With r²SCAN+U, we obtain for BaMn2V2O8(101) surface [No. 142] an ionization potential of 5.6 eV.